Computed values

- Ni₃Fe₅AlCr₃O₁₅N (Cm): r²SCAN largest local moment 3.85 Bohr magnetons, saturation magnetisation μ_0M_s 0.41 T, energy of the lowest non-ferromagnetic order relative to the ferromagnetic state -215 meV per magnetic atom
- beryllium diboride (BeB₂) (P6₃/mmc): r²SCAN magnetic moment 0.00 μB/atom